Y2PdZn (space group No. 11) was studied in r²SCAN, where its volume equals 22.8 Å³ per atom.
Heusler Pd2MnSb was studied in r²SCAN, where its absorption of a small sphere in water (400 to 700 nm) equals 17 μm²/μm³ and its absorption of a small sphere in water (700 to 1350 nm) equals 8.5 μm²/μm³.
Within r2SCAN+U, Ce3PuO7 (space group No. 63) is found to have an electrons per atom (filled shells, Pu 5f) of 4.8, a band centre from the Fermi level (filled shells, Pu 5f) of -2.32 eV, an electrons per atom (filled shells, O 2p) of 4.7 and a band centre from the Fermi level (filled shells, O 2p) of -3.87 eV.
HfPdPt (space group P-3m1) was studied in r²SCAN, where its wavelength (dip in reflectance) equals 600 nm and its reflectance (dip in reflectance) equals 45 %.
Within r²SCAN, La2RhPd3P4 (space group No. 115) is found to have a volume of 17.8 Å³ per atom.
Within r²SCAN, PrNi (space group Cmcm) is found to have a states at the Fermi level of 0.77 per eV per atom.
La3Hf2N6 (space group No. 139) was studied in HSE, where its sizes of the largest moments within atomic spheres (N) equals 0.24 μB.
Sc2HfN2 (space group R-3m) was studied in r²SCAN, where its elastic constant (C11) equals 337 GPa, its elastic constant (C12) equals 73.7 GPa, its elastic constant (C13) equals 52.0 GPa, its elastic constant (C33) equals 268 GPa, its elastic constant (C44) equals 27.4 GPa and its elastic constant (C14) equals -11.7 GPa.
Within r²SCAN, TaRu (space group Cmmm) is found to have a resistivity times mean free path along worst axis of 8.10 ×10⁻¹⁶ Ω m².
Within r²SCAN, Ag2Ga2Sn (space group No. 12) is found to have an interband ε2 (0.5 eV) of 57, an interband ε2 (0.75 eV) of 42, an interband ε2 (1 eV) of 38, an interband ε2 (1.25 eV) of 36, an interband ε2 (1.5 eV) of 38 and an interband ε2 (2 eV) of 31.
Ca2MgPd2Ga5 (space group No. 127) was studied in r²SCAN, where its electrons per atom (filled shells, Pd 4d) equals 9.3, its band centre from the Fermi level (filled shells, Pd 4d) equals -3.58 eV, its electrons per atom (filled shells, Ga 4s) equals 1.3, its band centre from the Fermi level (filled shells, Ga 4s) equals -6.30 eV, its electrons per atom (filled shells, Ga 4p) equals 2.5 and its band centre from the Fermi level (filled shells, Ga 4p) equals -2.82 eV.
Zn3Al7 (space group No. 12) was studied in r²SCAN, where its permittivity at 633 nm (ε1) equals -36 and its permittivity at 633 nm (ε2) equals 43.
Within r²SCAN, Cu2GeSiAs4 (space group No. 82) is found to have a mean interband ε2 from 800 to 2500 nm of 17.
Within r²SCAN, Sr2Pd3ZnAl4 (space group No. 115) is found to have a plasma frequency of 4.74 eV, a rms Fermi velocity of 5.90 ×10⁵ m/s, a resistivity times mean free path of 13.7 ×10⁻¹⁶ Ω m², a lowest plasma frequency of 3.48 eV, a highest plasma frequency of 5.26 eV and a resistivity times mean free path along best axis of 10.9 ×10⁻¹⁶ Ω m².
Within r2SCAN+U+rVV10, CuNi2(SeO3)2Cl2 (space group No. 12) is found to have an energy above hull of 28 meV/atom and a density of 4.58 g/cm³.
Rb6HgS4 (space group P63mc) was studied in r2SCAN+rVV10, where its energy above hull equals 0.0 meV/atom, its cohesive energy equals 2.79 eV/atom, its density equals 3.83 g/cm³ and its formation energy with spin-orbit coupling equals -1.158 eV/atom. Experiment gives it a density of 3.8 g/cm³ (hexagonal).